{"compound": "PtZr₃S₄Te₄", "space_group": "Pm", "system": "Br dopant on a S site (site 1 of 4), 1/8 substitution", "method": "r2SCAN", "remark": "doubtful: it includes the strain energy of another functional's geometry", "substitution energy [eV]": 0.0}
{"compound": "SnHfSi₂O₈", "space_group": "I-4m2", "system": "Sb dopant on a Si site (site 2 of 2), 1/6 substitution", "method": "PET-OMat-S (machine-learned potential)", "substitution energy [eV]": 6.9}
{"compound": "Bi₂Sb₂SeTe₅", "space_group": "Cm", "system": "As dopant on a Bi site (site 1 of 2), 1/6 substitution", "method": "PET-OMAD-S+D3(BJ) (machine-learned potential)", "substitution energy [eV]": 0.6}
{"compound": "Ga₂MgO₄", "space_group": "I4₁/amd", "system": "Cu dopant on a Mg site, 1/4 substitution", "method": "PBE", "substitution energy [eV]": 5.1}
{"compound": "NbWMo2S8", "space_group": "P1", "system": "P substituting for S (site 5 of 8), 1 in 24", "method": "r2SCAN+D3(BJ)", "substitution energy [eV]": 1.9}
{"compound": "BiAlAg₆", "space_group": "Pmm2", "system": "Mg dopant on an Al site, 1/4 substitution", "method": "PBE", "substitution energy [eV]": -0.5}
{"compound": "GeCSi₆", "space_group": "R3", "system": "Sb dopant on a Ge site, 1/4 substitution", "method": "PBE", "substitution energy [eV]": 1.2}
{"compound": "TiWCo6", "space_group": "P4/mmm", "system": "Zr substituting for Ti, 1 in 4", "method": "PET-MAD-S 1.6 (machine-learned potential)", "substitution energy [eV]": 0.6}
{"compound": "RuSbAs", "space_group": "Pmn2₁", "system": "Pb dopant on an As site, at a (010) biaxial strain of -1% (ordered structure's axes), site fraction 1/8", "method": "PBE", "substitution energy [eV]": 1.8}
{"compound": "black As", "system": "substitutional Ge dopant, 1/24 substitution", "method": "PET-OMat-S (machine-learned potential)", "remark": "doubtful: it includes the strain energy of another functional's geometry", "substitution energy [eV]": 0.4}
{"compound": "GeSi₃O₈", "space_group": "C2", "system": "Ag dopant on a Si site (site 2 of 2), 1/6 substitution", "method": "PET-OMat-S (machine-learned potential)", "substitution energy [eV]": 11.1}
{"compound": "LiPF₆", "space_group": "R-3", "system": "Nb dopant on a P site, 1/4 substitution", "method": "PBEsol", "substitution energy [eV]": -2.9}